SrMoF6 (P312), -0.8% biaxial strain in the (11-20) plane by HSE06 -> net magnetization 0.25 μ_B/atom